Simulation summary

| crystal | system | method | remark | result |
|---|---|---|---|---|
| hydroxylated monoclinic HfO2(-111), with 2.3 terminal OH and 2.3 bridging OH per nm² | surface Hf atom (bonded to 6 O, and to O of the adsorbate; 1.5 Å below the adsorbate-free surface's top heavy atom) beside the adsorbed product of the step O-AlMe(OiPr)* + H2O → O-Al(OH)(OiPr)* + CH4 (earlier: AlMe2(OiPr) monomer binds at O-H and loses Me as CH4), coverage 0.76 per nm² | PBEsol ΔSCF on r²SCAN+rVV10 geometries | its lab check passed, but had no case like this; the product may have lower forms; less sure for a transition metal in a compound | Hf 4f7/2 core-level shift with respect to the substrate line 0.22 eV |
| V_N + 2H defect close to the interface of Si3N4 on the polar faces of Al0.25Ga0.75N | 1.2 Å deep in a-Si3N4 beyond interface no. 1 (metal-polar Al0.25Ga0.75N(0001)) | HSE06 | one site in one model; not checked against measurements | binding energy (positive if bound) relative to 2 separate atoms of interstitial H 5.7 Å into the amorphous Si3N4 (Fermi level at mid-gap of Al0.25Ga0.75N) 0.34 eV |
| reaction NiCp(NO)(g) + 5 NH3(g) → Ni(s) + 5 HCN(g) + 15/2 H2(g) + NO(g) | - | ωB97M(2) with measured sublimation enthalpies | the same calculation in ωB97M-V missed its lab check | ΔH_298K for the reaction 9.31 eV |
| C on O's site near the interface of amorphous SiO2 on β-Ga2O3(-201) | 3.2 Å into β-Ga2O3 from interface 1 | r²SCAN | one site in one model; a metastable level in HSE06; includes a wider rearrangement of the stack; the same calculation in HSE06 missed its lab check | (+3/+2) CTL referenced to the VBM of β-Ga2O3 1.05 eV; (+2/+1) CTL referenced to the VBM of β-Ga2O3 2.27 eV |